First-principles data

Calculations on magnesium cyanamide (MgCN$_{2}$) (R-3m) (under an applied pressure of 16 GPa) with r2SCAN yield a harmonic mean of the directional hole effective masses of 1.046 m0.